DFT results

1,2,4-triazole adsorbed on Si(100)-(2×1), with one Cl on each dimer atom, adsorbed without dissociation, 0.85/nm²
functional: r2SCAN+rVV10
adsorbate net charge from Bader analysis: 0.01 e
vacuum-level change caused by the adsorbate: 0.28 eV

metathesis reaction SiHCl₃ + SiH₂I₂ → SiHCl₂I + SiH₂ClI in the gas phase
functional: ωB97X-D3(BJ)
Si–Cl bond distance (reacting bond, first reactant): 2.03 angstrom
MBO of the reacting Si–Cl bond in reactant 1: 1.22
Hirshfeld partial charge on the Si atom of the first reactant: 0.35 e
length of the reacting Si–I bond in the second reactant: 2.41 angstrom
Mayer bond index for the Si-I bond that reacts in the second reactant: 1.18
q_Hirshfeld(Si) in reactant 2: 0.24 e

reaction (MeCp)* + O* → cyclo[C(CH2)CHCHCHCH]* + OH* on Ru(0001)
functional: harmonic transition-state theory on rev-vdW-DF2
remark: this method missed its lab check on barriers
log10(kf/s⁻¹) at 200 °C, per site at unit coverages: 0.6
log10(kf/s⁻¹) at 300 °C, per site at unit coverages: 2.7
log10(kf/s⁻¹) at 400 °C, per site at unit coverages: 4.2
log₁₀(k_−1/s⁻¹), reverse step, per site with θ = 1 for each reacting adsorbate, T = 300 °C: 4.1

bare Cu(111) surface, trichloro(propyl)silane adsorbed, lateral cell area: 0.88 nm²
functional: optB88-vdW//r2SCAN+rVV10
remark: not checked against measurements
ΔE_ads for the molecularly adsorbed state (negative = stable): -0.75 eV

antipolar orthorhombic ZrO₂ (Pbca) with 3.12 cat.% Al, 3.12 cat.% Y and charge-compensating oxygen vacancies (1.56% of O sites), relaxed lattice parameters and positions (zero stress), one Zr₃₀AlYO₆₃ SQS, no configurational averaging
functional: r²SCAN
remark: not checked against measurements
smallest pseudocubic lattice constant: 5.050 angstrom
intermediate edge length of the pseudocubic cell: 5.106 angstrom
long-axis lattice parameter of the pseudocubic cell: 5.261 angstrom

alpha-alumina, v(Al)–Ge(Al) pair, charge 0, spin 1, about C1 symmetry, nucleus: O with 4 Al at 1.86 to 2.04 Å, 2.3 Å from the atom with the most spin, mean of 2 alike
functional: HSE06
remark: the ground state is unsure
smallest-magnitude principal value of the ¹⁷O hyperfine tensor: -4.38 MHz
principal component of A(¹⁷O) with the second-largest magnitude: -4.47 MHz
largest-magnitude principal value of the ¹⁷O hyperfine tensor: -38.3 MHz
core contribution to the ¹⁷O Fermi contact term: 9.20 MHz

SiH3(NMe2) adsorbed on Ge(100)-(2×1), with one H on each dimer atom, adsorbed without dissociation, 0.78/nm²
functional: r2SCAN+rVV10
remark: not checked against measurements
E_ads (negative for stable adsorption): -0.37 eV

wurtzite ZnO (space group P63mc), vacancy of Zn, net spin 2 μB at charge 0 and 1 μB at charge -1
functional: HSE06
remark: such energies were too low in their lab check
vertical photoluminescence energy for electron capture at charge 0: 1.06 eV
vertical electron photoionization energy of the defect in charge state -1: 2.32 eV
photon energy of vertical emission on hole capture at charge -1, if radiative: 0.22 eV
vertical valence-band-to-defect transition energy, initial charge 0: 1.48 eV

trigonal BaSi2 (space group P-3m1), r2SCAN structure
functional: HSE06 + Boltzmann transport with a constant mean free path
remark: the same calculation in r2SCAN missed its lab check
Hall carrier concentration nH at 295 K (from the magnitude of the mean RH): 2.40 ×10²² cm⁻³
295 K Hall mobility per nm of MFP: 0.812 cm²/(V s)

gas-phase dissociative ionization e⁻ + TaEtCl → TaCl⁺ + C2H5 + 2 e⁻
functional: r2SCAN-D4//ωB97X-D3(BJ)
remark: not checked against measurements; a ground state's spin is unsure
0 K thermochemical threshold energy: 10.50 eV

SiO2 on the polar faces of 4H-SiC (model 2), Si atom (bonded to 3 C at 1.88 to 1.89 Å; 0.0 Å from the defect's centre; 0.8 Å into the 4H-SiC from the interface at the Si face (0001) of 4H-SiC) at a Si dangling bond (backed by three C) (charge 0; spin moment 1 μB; 0.8 Å into the 4H-SiC from the interface at the Si face (0001) of 4H-SiC) in a stack
functional: HSE06 ΔSCF
remark: atoms' shifts narrowly missed their lab check; one small model of the interface; the mean of any spin-split line; the frozen core made Si's shifts 12% too large in test molecules
Si 2p binding energy shift with respect to the same atom without the defect: 0.04 eV

amorphous HfO₂ surface bearing 6.7 OH groups per nm², reaction [C2H2N3]* + Hf(NMe2)4 → NMe2* + [C2H2N3]Hf(NMe2)3* (Hf(NMe2)4 = tetrakis(dimethylamido)hafnium) at a full inhibitor layer of 1,2,4-triazole (bound by triazole + OH* → C2H2N3* + H2O; 4.2 per nm²), less one molecule per cell,, 1.19 nm² supercell, gas pressure 10 Pa
functional: transition-state theory on optB88-vdW//r2SCAN+rVV10
remark: not checked against measurements; from a constrained structure, not a true saddle; one patch of a glass that a learned potential made; with estimated vibrations
log10 of the forward rate constant from the adsorbed state (s⁻¹) at 250 °C: 1.8

low-density a-InGaZnO₄ (ρ = 5.53 g/cm³), O atom (bonded to 1 In, 1 Ga and 2 Zn; to 1 In and 3 Zn without the defect; 3.68 Å from the defect) at an O vacancy holding one H (charge -1; as H on metal; the missing O was bonded to 1 Ga and 2 Zn; nearest metals Ga at 1.6 Å, Zn at 2.4 Å, Zn at 2.8 Å, Zn at 3.3 Å and Ga at 3.3 Å)
functional: LAK on r2SCAN geometries
remark: such values missed their lab check; a learned potential made the glass; metals trap two of the electrons, and in HSE06 such forms are almost never as stable as charge +1
¹⁷O QCC (C_Q): -1.66 MHz

an isolated pair of neutral Zn and Br atoms, lowest electronic state found, relative to the separate atoms
functional: scalar-relativistic CCSD(T)
remark: not checked against measurements
interaction potential at an internuclear distance of 0.35 Å: 4622.3 eV
interaction potential at an internuclear distance of 0.4 Å: 3196.7 eV
interaction potential at an internuclear distance of 0.45 Å: 2301.2 eV
interaction potential at an internuclear distance of 0.5 Å: 1678.0 eV
interaction potential at an internuclear distance of 0.6 Å: 939.1 eV
interaction potential at an internuclear distance of 0.7 Å: 545.6 eV

a-SiO₂ surface, OH coverage 4.1 nm⁻², etch step (*O)SiF3 + HF(g) + HF(g) → *OH + HF(g) + SiF4(g) (HF breaking the last Si-O back bond, with a second HF as the proton's relay; once the site has reacted with 1 HF), starting geometry around one Si atom: Si-F bonds of 1.56, 1.57 and 1.57 Å, Si-O bond of 1.59 Å, in a cell of 1.45 nm²
functional: r2SCAN+rVV10
remark: one patch of a glass that a learned potential made; one site of one small amorphous model; the surface is metastable, as it has a lower form
length of the newly formed O-H bond in the product: 0.97 angstrom

amorphous In-Zn-O with In:Zn = 2:1, O atom (neighbours Zn at 1.96 Å (which has 4 O), In at 2.12 Å (4 O), In at 2.19 Å (6 O), In at 2.56 Å (6 O); 2.78 Å from the defect) at an O vacancy holding one H (charge +1; as H on metal; the missing O was bonded to 3 In; nearest metals In at 1.8 Å, In at 2.1 Å, In at 3.5 Å, In at 3.6 Å and In at 3.6 Å)
functional: LAK on r2SCAN geometries
remark: such values missed their lab check; a learned potential made the glass; includes a lasting rearrangement of the glass
¹⁷O QCC (C_Q): -2.75 MHz
quadrupole asymmetry parameter η: 0.19